First-principles data

[PET-MAD-S 1.6 (machine-learned potential)] GaAl2As2P (space group I-4m2): lowest optical phonon frequency at Γ (imaginary shown as negative) = 88.11 cm-1
[PET-OMAD-S (machine-learned potential)] rhombohedral Ga7P4As3 (space group R3m): lowest optical phonon frequency at Γ (imaginary shown as negative) = 36.55 cm-1
[GFN1-xTB (tight binding)] monoclinic WNb3S8 (space group C2/m): lowest optical phonon frequency at Γ (imaginary shown as negative) = -92.50 cm-1
[DFT (r2SCAN)] rhombohedral CaAg4As2 (space group R-3m), on the lattice of Ag4CaSb2: lowest optical phonon frequency at Γ (imaginary shown as negative) = -33.18 cm-1
[DFT (r2SCAN)] layered hexagonal MoMgN2, +2.4% biaxial strain in the (11-20) plane: lowest optical phonon frequency at Γ (imaginary shown as negative) = 109.6 cm-1, isotropic average of the lattice thermal conductivity tensor at 300 K = 39.25 W/(m·K), lattice thermal conductivity perpendicular to the c axis at 300 K = 48.59 W/(m·K), lattice contribution to the c-axis thermal conductivity at 300 K = 20.57 W/(m·K), mean κ_lat of the monoisotopic crystal at T = 300 K = 45.30 W/(m·K)
[MACE-MPA-0+D3(BJ) (machine-learned potential)] rhombohedral Sc2SiGeSe6 (space group R3), -3% biaxial strain in the (0001) plane: lowest optical phonon frequency at Γ (imaginary shown as negative) = 80.34 cm-1
[DFT (PBEsol)] cubic ordered Mg0.5Zn0.5Sr (space group Fm-3m): lowest optical phonon frequency at Γ (imaginary shown as negative) = 63.69 cm-1, λ = 0.374, electron mean free path at 300 K = 5.838 nm
[DFT (r2SCAN)] rhombohedral ScAg2NaCl6 (space group R-3), +2% uniaxial strain along [1-100]: lowest optical phonon frequency at Γ (imaginary shown as negative) = 32.00 cm-1, average ε_∞ = 3.428, directionally averaged long-wavelength refractive index = 1.851
[DFT (r2SCAN)] orthorhombic TlCo3Mn2 (space group Cmmm), on the lattice of Mn2Co3Al: lowest optical phonon frequency at Γ (imaginary shown as negative) = 87.43 cm-1
[DFT (r2SCAN)] orthorhombic Au2Pd3Zr (space group Cmmm): lowest optical phonon frequency at Γ (imaginary shown as negative) = 81.50 cm-1
[PET-MAD-S 1.6+D3(BJ) (machine-learned potential)] monoclinic SiTeS4 (space group P2/m): lowest optical phonon frequency at Γ (imaginary shown as negative) = 115.9 cm-1
[DFT (r2SCAN)] orthorhombic AlIn3P3As (space group Amm2): lowest optical phonon frequency at Γ (imaginary shown as negative) = 53.98 cm-1, average ε_∞ = 9.319, directionally averaged long-wavelength refractive index = 3.053
[HSE06+D3] orthorhombic mercury monoxide, +1.12% shear strain between [100] and [001]: lowest optical phonon frequency at Γ (imaginary shown as negative) = 36.66 cm-1
[DFT (PBEsol)] LaPd2Si (space group R-3m): lowest optical phonon frequency at Γ (imaginary shown as negative) = 86.25 cm-1
[PET-OMAD-S (machine-learned potential)] tetragonal ZnMgNa2As2 (space group P-4m2): lowest optical phonon frequency at Γ (imaginary shown as negative) = 97.99 cm-1, isotropic average of the lattice thermal conductivity tensor at 300 K = 2.001 W/(m·K), lattice thermal conductivity perpendicular to the c axis at 300 K = 2.310 W/(m·K), lattice contribution to the c-axis thermal conductivity at 300 K = 1.381 W/(m·K), mean κ_lat of the monoisotopic crystal at T = 300 K = 2.010 W/(m·K)
[DFT (r2SCAN)] AgCuCdSiTe4 (space group I-4): lowest optical phonon frequency at Γ (imaginary shown as negative) = 34.95 cm-1
[PET-MAD-S 1.6 (machine-learned potential)] trigonal Sn2CaS3 (space group P-3m1): lowest optical phonon frequency at Γ (imaginary shown as negative) = 28.09 cm-1
[SG4] Zr2Cd (space group I4/mmm): lowest optical phonon frequency at Γ (imaginary shown as negative) = 102.1 cm-1
[SOGGA] orthorhombic AgHg3 (space group Cmmm): lowest optical phonon frequency at Γ (imaginary shown as negative) = 35.76 cm-1
[DFT (PBEsol)] cubic GaFeIrSc (space group F-43m): lowest optical phonon frequency at Γ (imaginary shown as negative) = 157.6 cm-1
[DFT (r2SCAN)] tetragonal ZnTi (space group P4/nmm): lowest optical phonon frequency at Γ (imaginary shown as negative) = 141.9 cm-1
[PET-OMat-S (machine-learned potential)] monoclinic VCuCdO4 (space group Cm): lowest optical phonon frequency at Γ (imaginary shown as negative) = 73.31 cm-1
[DFT (r2SCAN)] trigonal PdLiKCl6 (space group P312): lowest optical phonon frequency at Γ (imaginary shown as negative) = 46.28 cm-1, average ε_∞ = 3.313, directionally averaged long-wavelength refractive index = 1.820
[DFT (r2SCAN)] triclinic ordered Si0.5Ge0.5O2 (space group P1): lowest optical phonon frequency at Γ (imaginary shown as negative) = 64.99 cm-1
[DFT (r2SCAN)] tetragonal MnHf2 (space group I4/mmm), on the lattice of Ta2Mn: lowest optical phonon frequency at Γ (imaginary shown as negative) = 107.1 cm-1
[HSEsol] tetragonal RuMoVTa (space group P4mm): lowest optical phonon frequency at Γ (imaginary shown as negative) = 138.4 cm-1
[DFT (LDA)] rhombohedral HgCaBr2 (space group R-3m): lowest optical phonon frequency at Γ (imaginary shown as negative) = 24.10 cm-1, average ε_∞ = 4.135, directionally averaged long-wavelength refractive index = 2.034, Δn (n_e − n_o) = 0.002
[hybrid DFT (HSE06)] tetragonal PtMoTiHf (space group P4mm) (remark: doubtful: differences from other cells or methods may come from unequal k-meshes, smearings or other settings): lowest optical phonon frequency at Γ (imaginary shown as negative) = 83.41 cm-1
[DFT (r2SCAN)] monoclinic Mg2CaK2Te4 (space group C2/m): lowest optical phonon frequency at Γ (imaginary shown as negative) = 50.02 cm-1, average ε_∞ = 4.610, directionally averaged long-wavelength refractive index = 2.147
[PET-OMat-S (machine-learned potential)] Hf2TiCoV4Ge4 (space group Amm2), at 10 GPa: lowest optical phonon frequency at Γ (imaginary shown as negative) = 65.66 cm-1
[optB86b-vdW] tetragonal CdAt2 (space group P42/nmc): lowest optical phonon frequency at Γ (imaginary shown as negative) = 19.80 cm-1
[DFT (r2SCAN)] orthorhombic TaCa3N3 (space group Cmcm): lowest optical phonon frequency at Γ (imaginary shown as negative) = 32.53 cm-1